Simulation summary

When InGa5P6 in Pmm2, #25 is calculated with r²SCAN, the energy of formation is -0.49 eV per atom.
When In5N2As2Sb in Cm, #8 is calculated with r²SCAN, the energy of formation is -0.05 eV per atom.
When Pd3Cu4 in R-3, #148 is calculated with MS-B86bl (remark: doubtful: it includes the strain energy of another functional's geometry), the energy of formation is -0.11 eV per atom.
We ran HSE06 on Sc2Ni2Si in C2/c, #15 (remark: doubtful: it includes the strain energy of another functional's geometry) and found that its energy of formation is -0.75 eV per atom.
We ran HSE06 on LaFeCoB2 in I-4m2 (remark: doubtful: it includes the strain energy of another functional's geometry) and found that its energy of formation is -0.09 eV per atom.
When CsRbSb2S4 in C2 is calculated with r²SCAN, the energy of formation is -0.88 eV per atom.
We ran MACE-MPA-0 (machine-learned potential) on BaLaPd2Ga2 in P-3m1, #164 and found that its energy of formation is -0.74 eV per atom.
We ran SOGGA on W3SiO8 in Immm, #71 and found that its energy of formation is -2.05 eV per atom.
When MgZn2N2 in P-3m1, #164 is calculated with PBEsol+D3 (remark: doubtful: it includes the strain energy of another functional's geometry), the energy of formation is -0.50 eV per atom.
When V3Mo4 in I4/mmm, #139 is calculated with PBEsol, the energy of formation is -0.13 eV per atom.
We ran PET-OMat-S (machine-learned potential) on MgHg2S3 in Cmc2_1, #36 and found that its energy of formation is -0.55 eV per atom.
When Ag6Al in R-3, #148 is calculated with LDA (remark: doubtful: it includes the strain energy of another functional's geometry), the energy of formation is -0.04 eV per atom.
We ran r²SCAN on Ca2Cu2AsSb in P-6m2, #187 and found that its energy of formation is -0.84 eV per atom.
When Cs2TlCl5 in I4mm, #107 is calculated with r2SCAN+SOC (remark: doubtful: it includes the strain energy of another functional's geometry), the energy of formation is -1.63 eV per atom.
When BaCu2Ga5 in Immm is calculated with r²SCAN, the energy of formation is -0.30 eV per atom.
When Cs4Mg2Cd2SbAs3 in Fmm2 is calculated with PBEsol, the energy of formation is -0.54 eV per atom.
When SrNi4P2 in Cmmm is calculated with HSE06 (remark: doubtful: it includes the strain energy of another functional's geometry), the energy of formation is -0.59 eV per atom.
We ran TM on Ba2AgB2S6 in C2/m and found that its energy of formation is -1.10 eV per atom.
When NbPd3Au5 in Imm2, #44 is calculated with PBEsol, the energy of formation is -0.17 eV per atom.
When Co2Cu5 in R-3m, #166 is calculated with PBEsol, the energy of formation is 0.03 eV per atom.
When ordered Al2Te1.5S1.5 in Cm, #8 is calculated with PET-OMat-S (machine-learned potential), the energy of formation is -0.77 eV per atom.
When Pb4SnSe5 in Immm, #71 is calculated with AM05 (remark: doubtful: it includes the strain energy of another functional's geometry), the energy of formation is -0.58 eV per atom.
We ran PBEsol on Th4CuAg3As4O4 in I-42m, #121 and found that its energy of formation is -1.93 eV per atom.
We ran LDA on ScGaAl8N10 in C2/m, #12 (remark: doubtful: it includes the strain energy of another functional's geometry) and found that its energy of formation is -1.50 eV per atom.